First-principles data

Calculations on the reaction Rh(acac)(cod)* → Rh(cyclo[CCH2CH2CHCHCH2CH2CH])(acac)* + H* on Rh(211) precovered with 7.9 NH per nm² (1.78 nm² cell, acac: acetylacetonate, cod: 1,5-cyclooctadiene) with optB88-vdW//rev-vdW-DF2 (remark: the same calculation in rev-vdW-DF2 missed its lab check on clean surfaces' barriers; the surface itself rearranges; the layer rearranges into a higher form than its reference, and a lower one may exist; the clean surface was searched harder than the layer; it binds differently on the clean surface) yield a TS energy shift, covered minus clean surface, gas-referenced of 2.96 eV.
With LAK ΔSCF on r²SCAN geometries, we obtain for a Ga atom (neighbours O at 1.84, 1.85 and 1.85 Å; H at 1.56 Å; nearest metal Ga at 2.96 Å; 1.56 Å from the defect) at interstitial H (charge -1; as H on metal; nearest metals Ga at 1.6 Å, Zn at 1.8 Å, Ga at 3.1 Å, In at 3.2 Å and Ga at 3.3 Å) in amorphous 1:3:2 indium-gallium-zinc oxide (remark: not checked against measurements; a learned potential made the glass; usually not the lowest form at this charge; without the cell's charged background, about 0.2 eV higher per unit of positive charge) a Ga 2p XPS binding energy shift vs. the mean over Ga atoms in the defect-free film of -0.09 eV.
With r²SCAN+rVV10, we obtain for the reaction AlMe2(OiPr) → AlMe(OiPr)* + Me* (dissociative adsorption) on bare α-Al2O3(0001) (simulation box cross-sectional area: 1.37 nm2) (remark: charges from the smooth valence density) a total Bader charge of the atoms that came from the gas, with the products adsorbed of 0.09 e.
With r²SCAN+rVV10 with spin–orbit coupling, we obtain for substitutional Si on the Se site in freestanding 1T-ZrSe₂ monolayer (remark: depends on the cell's size; a carrier spreads over the cell; one charge is never the lowest in HSE06 (negative U); such values missed their lab check) a (0/-) defect level above the top of the valence band of 0.63 eV, a (0/-) defect level below the bottom of the conduction band of 0.06 eV and a defect level ε(0/-1) with respect to the vacuum level of -5.20 eV.
Calculations on an O atom (in C2H3O2; bonded to C, and to Ga of the surface; one of 2 alike) of the adsorbed product of the step OH* + AcOH → OAc* + H2O on hydroxylated (010) face of beta-Ga₂O₃ bearing 5.8 terminal and 5.8 bridging OH groups per square nanometer (at a coverage of 0.73/nm²) with PBEsol ΔSCF on r²SCAN+rVV10 geometries (remark: not checked against measurements; the product may have lower forms) yield an O 1s binding energy shift relative to O bonded to C in gas-phase AcOH of -1.22 eV.
Calculations on the recoil ejection of HfF4 from the surface of m-HfO₂(001), bare and reconstructed, then with O replaced by 2 F at 5.7 per nm² (one trajectory at a recoil energy of 11.91 eV, collective outward-normal kick to HfF₄ including bridging ligands, 3 Hf-O and 3 F-Hf surface bonds, Hf 1.69 Å below the highest atom, 1.06 nm² cell, 0 K) with r²SCAN molecular dynamics (remark: may be off, as the trajectory didn't conserve energy well) yield a Δz(HfF₄, t = 20.04 fs) of 0.58 Å, a Δz(HfF₄, t = 38.04 fs) of 1.03 Å, a Δz(HfF₄, t = 62.04 fs) of 1.54 Å, a Δz(HfF₄, t = 89.04 fs) of 2.00 Å, a Δz(HfF₄, t = 123.65 fs) of 2.50 Å and a Δz(HfF₄, t = 164.52 fs) of 3.03 Å.
Calculations on a surface Ti atom (bonded to 9 Ti, and to Cl and Si of the adsorbate; 0.1 Å above the adsorbate-free surface's top heavy atom) beside reacted SiMe3Cl (split into C3H7Si (on Ti), 2 × H (on Ti) and Cl (on Ti)) on bare Ti(0001) slab (at a coverage of 0.84/nm²) with r²SCAN+rVV10 (remark: other products may be lower) yield a Ti-Ti bond length (min) of 2.77 Å, a d_max(Ti–Ti) of 3.06 Å, a bond length between surface Ti and adsorbate Cl of 2.54 Å and a bond length between surface Ti and adsorbate Si of 3.06 Å.
Calculations on the reaction N-SiHCl2* + H → N-SiCl2* + H2 (hydrogen abstraction by a radical; following N-H* + SiHCl3 → N-SiHCl2* + HCl; the grafted Si is bonded to one NH of the surface) on β-Si3N4(0001) with 6.0 NH2 and 6.0 NH per nm² (1.50 nm² cell) with HSE06-D3(BJ)//r²SCAN+rVV10 with a ωB97M-V cluster correction (remark: not checked against measurements; no other adsorption site was searched) yield an E_ads before reaction (negative = bound) of 0.02 eV.
Calculations on Ta migration by the vacancy mechanism in Ru2Al3 (I4/mmm) (on Al's site, paired with a vacancy of Al) with PBEsol on r²SCAN geometries (remark: the same calculation in r2SCAN missed its lab check; a lower, disordered structure isn't counted) yield an E_a for diffusion at constant c_v of 1.34 eV.
With harmonic transition-state theory on rev-vdW-DF2, we obtain for bond scission in adsorbed SiClI₃ yielding SiI₃* + Cl* on the Ni/Si termination of NiSi(010) (Miller indices for b < a < c) (remark: this method missed its lab check on barriers; an adsorbate has partly split; it probably has a faster way to split; only an estimate, as no saddle converged; a reactant or product has no intact minimum) a log10 of the reverse rate coefficient in s⁻¹ per surface site at 300 °C, for unit coverages of the reacting species of 3.1.
Calculations on the aqueous cleavage of the Si-O bond of Si(OH)3-OC(O)CH3 (a cluster model of deposited SiO2) by HF (3 further explicit waters, etchant at 1 mol/L, associative path) with PBE0-D3(BJ)/SMD//B3LYP-D4 (remark: this method missed its lab check; the change with temperature is unreliable) yield a decadic logarithm of the Eyring–Polanyi rate per bond in s⁻¹ at 80 °C with etchant at 1 mol dm⁻³ of 5.4.
Calculations on the recoil ejection of H from the surface of Si(100)-(2×1) where each dimer bears one NH₂ on one atom and one H on the other, the NH₂ all on the same side of the row (H atom 0.89 Å below the topmost atom, with 1 H-Si bond to the surface, 3.684 eV recoil along the outward surface normal, 1.18 nm² cell, 0 K, single trajectory) with r²SCAN molecular dynamics yield a site-projected magnetic moment of the H (atomic spheres) at 2.14 fs of 0.00 μB, a site-projected magnetic moment of the H (atomic spheres) at 4.89 fs of 0.00 μB, a site-projected magnetic moment of the H (atomic spheres) at 8.94 fs of 0.31 μB and a site-projected magnetic moment of the H (atomic spheres) at 14.64 fs of 0.35 μB.